Formula & Space group & System & Method & Remark & Highest optical phonon frequency at Γ [cm^-1] \\
\hline
Sr2CaInN & P4/mmm & - & MACE-MPA-0 (machine-learned potential) & without LO-TO splitting & 319 \\
triclinic CsS$_3$Si & P-1 & on the lattice of CsSiSe3 & DFT-r2SCAN & without LO-TO splitting & 655 \\
tetragonal FeLaSi$_3$ & I4mm & - & DFT-PBEsol & without LO-TO splitting & 396 \\
cubic H$_6$Na$_2$Pd & Fm-3m & - & r²SCAN+D3(BJ) & without LO-TO splitting & 2013 \\